DFT-r2SCAN gives the RbBa2Pt8 (001) surface (Cm, #8) (different surface termination) a specific surface energy of 0.7 J/m2.
DFT-r2SCAN predicts that Y14H3O14F11 (R3, #146) has a density of 5.09 g/cm^3, an energy relative to competing phases of 7 meV atom⁻¹ and a cohesive energy (E_coh) of 6.54 eV/atom.
DFT (LDA) gives CoPdSn2Te2 (P21/c) a G of 42 GPa and a Young modulus of 112 GPa.
DFT-HSE06 predicts that AgBS2 (I-42d, #122) has a theoretical band gap Eg of 3.0 eV.
DFT-r2SCAN predicts that KRuIr3As4 (Pma2, #28) has a ΔHf of -0.4 eV/atom.
derived from the study of a defect (r2SCAN, against HSE06's band edges), and from the study of self-trapping (r2SCAN, with the carrier's self-interaction removed) predicts that RbGa3O5 (Pmma, #51) has an energy change on substituting a proton for a hole of -1.47 eV.
DFT-r2SCAN predicts that KV2O5 (C2/m, #12) has a largest site-resolved magnetic moment of 0.37 μB, a magnetisation μ0M of 0.00 T and an energy of the lowest non-ferromagnetic order relative to the ferromagnetic state of -3.3 meV per magnetic atom.
SCAN predicts that Mn2GaN (P63/mmc, #194) has a density of 6.87 g/cm^3 and an electronic DOS g(EF) of 0.42 per eV per atom.
r2SCAN+rVV10 predicts that a neutral vacancy on the arsenic sublattice in Cs7GeAs7S15 (P1, #1) has a ΔM_tot per vacancy of 1 μB.
DFT-r2SCAN gives Ca3HgZn2Al10Te20 (P1) a G of 17 GPa and a Young modulus of 42 GPa.
DFT-r2SCAN predicts that a dilute solid solution of lithium in Ni3Sn-type La3Al has an Al-site substitutional solution enthalpy of Li of 0.47 eV, a ΔH_sol(Li on Al site) at saturation of 0.47 eV and a ΔV per Li-for-Al substitution of 4.6 Å³.
r2SCAN+rVV10 gives Li3TaTe4 (I-42m, #121) a density of 4.69 g/cm^3 and a cohesive energy (E_coh) of 3.60 eV/atom.
DFT-r2SCAN gives Cs2Li2HfS4 (P42/mcm, #132) a magnetic moment of 0.0 μB per atom.
DFT-HSE06 gives La2ZnO4 (I4/mmm, #139) a theoretical band gap Eg of 2.1 eV.
r2SCAN+rVV10 predicts that ordered Mg0.75Zn0.25O (I4/mmm, #139) has a density of 4.50 g/cm^3, an energy relative to competing phases of 16 meV atom⁻¹ and a cohesive energy (E_coh) of 4.99 eV/atom.
r2SCAN+rVV10 predicts that KHTe2O6F2 (P1, #1) has a bulk modulus B0 of 45 GPa.
DFT-PBEsol gives InAlSiS4 (I222, #23) a theoretical band gap Eg of 2.4 eV.
DFT-r2SCAN gives the Ti2BN (001) surface (Pmmm, #47) a specific surface energy of 1.7 J/m2.
DFT-r2SCAN predicts that Ti2SiN (P63/mmc, #194) has a magnetic moment of 0.0 μB per atom.
r2SCAN+rVV10 gives TcGa31Sn8Sb16Te7I (Cm) (remark: the magnetic order is undecided) a magnetic moment of 0.0 μB per atom.
DFT-r2SCAN gives Li2Ta7C6N2 (P-3m1, #164) a V/N of 11 A^3/atom.
r2SCAN+D3 predicts that Hf18Te17 (P4mm) has a bulk modulus B0 of 49 GPa.
DFT-r2SCAN gives Gd3Cu5 (Cmcm, #63) a density of 8.43 g/cm^3, an energy relative to competing phases of 12 meV atom⁻¹, a cohesive energy (E_coh) of 4.13 eV/atom and an electronic DOS g(EF) of 0.56 per eV per atom.
r2SCAN+rVV10 gives Ag3InF6 (R-3, #148) a ΔHf of -1.8 eV/atom.
DFT-r2SCAN gives Hf3B2Te (P-3m1, #164) a V/N of 17 A^3/atom.
r2SCAN+rVV10 predicts that the (201) facet of tantalum trisulfide (TaS3) (P21/m, #11) has a work function φ of 5.6 eV.
DFT-r2SCAN gives ZrNi4Sn (F-43m, #216) a largest site-resolved magnetic moment of 0.21 μB, a magnetisation μ0M of 0.09 T, an absolute value of the spin polarization at EF of 24 % and an energy of the lowest non-ferromagnetic order relative to the ferromagnetic state of 5 meV per magnetic atom.
DFT-HSE06 gives TlCa6La6Ga17O6S36 (P1, #1) a magnetic moment of 0.0 μB per atom.
DFT-HSE06 gives Ce3N4 (I-43d, #220) a theoretical direct band gap of 2.45 eV.
DFT-r2SCAN predicts that the Cd2Pb3Bi (116) surface (I41/amd, #141) has a specific surface energy of 0.3 J/m2.
DFT-r2SCAN gives Sr2ZnWO6 (P21/c) a density of 6.91 g/cm^3, an energy relative to competing phases of -13 meV atom⁻¹ and a cohesive energy (E_coh) of 5.70 eV/atom.
DFT-r2SCAN gives HoRu2B2 (Fddd, #70) a density of 9.13 g/cm^3, an energy relative to competing phases of -31 meV atom⁻¹ and an electronic DOS g(EF) of 0.25 per eV per atom.